Calculated properties

Crystal  Symmetry  Method  Average distance from Zr to its 2 nearest neighbors [Å]
HfZr2Ti3NiAl2  Amm2  GGA-PBEsol  2.568